Simulation summary

r2SCAN gives the Cu2SiS2Se(010) surface (space group Imm2, No. 44) (22.0 Å film) a VBM depth below vacuum of 4.65 eV.

HSE06 predicts that a thin (010)-oriented layer of KLi2Sb (about 14 Å thick (on the ordered crystal's own axes)) has a VBM depth below vacuum of 3.31 eV.

SOGGA predicts that the ordered Cd0.4Hg0.6S0.6Se0.4(010) surface (space group Imm2, No. 44) (8.5 Å film) has a VBM depth below vacuum of 5.45 eV.

vdW-DF2 gives an ultrathin sheet of ordered In0.75Ga0.25Se0.75S0.25 (space group Pmc2_1, No. 26) (1 layer) a VBM depth below vacuum of 6.20 eV.

GAM gives a sheet of LaAt3 (space group Cmcm) (1 layer) a VBM depth below vacuum of 5.34 eV.

HSEsol predicts that the ordered GaAs0.4Sb0.6(100) surface (space group I-4m2, No. 119) (8.4 Å film) has a VBM depth below vacuum of 4.94 eV.

r2SCAN gives the AgCuF3(100) surface (space group Pnma, No. 62) (11.1 Å film) (remark: doubtful) a VBM depth below vacuum of 6.51 eV.

r²SCAN+rVV10+SOC gives an ultrathin sheet of TiPtSe4 (space group C2/m, No. 12) (3 layers) a VBM depth below vacuum of 5.47 eV.